First-principles data

* Na2S(111) on a NaLuS2(0001) substrate: r2SCAN+rVV10 with HSE06 band edges band offset VBM(Na2S) − VBM(NaLuS2) 0.215 eV, band offset CBM(Na2S) − CBM(NaLuS2) 0.553 eV
* TbZn(111)/SrCl2(111) interface: r2SCAN+rVV10 with HSE06 band edges (remark: this method failed a lab check: a barrier's change between two metals on one substrate; 4f levels left out) electron Schottky barrier 1.40 eV, hole Schottky barrier 5.25 eV
* Cu(111)/V2AlC(0001) interface: r2SCAN+rVV10 W_sep 4.30 J/m^2, shortest nearest-neighbor distance across the interface 2.44 Å, work function of Cu minus that of V2AlC 0.0554 eV
* Si(100)/Sn interface: r2SCAN with HSE06 band edges electron Schottky barrier 0.658 eV, hole Schottky barrier 0.461 eV [experiment: Sn on Si: Schottky barrier for electrons 0.58 eV (100 to 200 K, n-type, polycrystalline contact, (111) and (100) faces, C-V)]
* SnO2(100) on a Ca4Sb2O(001) substrate, fit 2: r2SCAN+rVV10 with HSE06 band edges band offset VBM(SnO2) − VBM(Ca4Sb2O) -3.02 eV, band offset CBM(SnO2) − CBM(Ca4Sb2O) -1.53 eV
* MgTe/InSb on MgTe(110): HSE06 + SOC band offset VBM(MgTe) − VBM(InSb) -1.63 eV, theoretical bandgap of MgTe 3.01 eV, theoretical bandgap of InSb 0.115 eV
* YH2(111)/Sb2Te3(0001) interface: r2SCAN+rVV10 shortest nearest-neighbor distance across the interface 3.07 Å, interfacial dipole -1.36 eV
* MoC(11-20)/triclinic HfZrO4(101) [baddeleyite (-101)] interface, fit 2: r2SCAN+rVV10 (remark: this method failed a lab check: work of separation) W_sep 2.44 J/m^2
* orthorhombic YNi2Al5 in #71: r²SCAN bulk modulus B 110 GPa
* Ba3In2O6(001)/BaSe(100) interface: r2SCAN+rVV10 W_sep 0.583 J/m^2, shortest nearest-neighbor distance across the interface 2.79 Å, interfacial dipole -0.633 eV
* R-3m KNdTe2(10-14) on Pnma BaCl2(100): r2SCAN+rVV10 with HSE06 band edges (remark: 4f levels left out) band offset VBM(KNdTe2) − VBM(BaCl2) 3.01 eV, band offset CBM(KNdTe2) − CBM(BaCl2) -1.66 eV
* Mg2Sn(110) on a BP(110) substrate: r2SCAN+rVV10 with HSE06 band edges band offset VBM(Mg2Sn) − VBM(BP) 1.24 eV, band offset CBM(Mg2Sn) − CBM(BP) -0.666 eV
* Fm-3m Ar(100) on P63mc InN(10-10): r2SCAN+rVV10 with HSE06 band edges band offset VBM(Ar) − VBM(InN) -5.33 eV, band offset CBM(Ar) − CBM(InN) 4.39 eV
* polar orthorhombic hafnia-type ZrO2(110)/CoAl(110) interface: r2SCAN+rVV10 vertical distance across the interface 1.75 Å
* HfIr3(111)/Sb(0001) interface: r2SCAN+rVV10 W_sep 2.25 J/m^2, shortest nearest-neighbor distance across the interface 2.52 Å, work function of HfIr3 minus that of Sb 0.543 eV
* BaCO3(100) on a Si(111) substrate, fit 2: r2SCAN+rVV10 with HSE06 band edges band offset VBM(BaCO3) − VBM(Si) -3.57 eV, band offset CBM(BaCO3) − CBM(Si) 1.58 eV